C at the Si site near the SiO<sub>2</sub>/polar 4H-SiC interfaces, model no. 3, 4H-SiC(0001) Si face against SiO<sub>2</sub>, interface 1, 3.2 Å into the 4H-SiC, 4 C nearest neighbours / r²SCAN (remark: one site in one model; shallow levels aren't counted) / stable charge with the Fermi level at the VBM of 4H-SiC: 0.00 e / stable charge with the Fermi level at the CBM of 4H-SiC: -1 e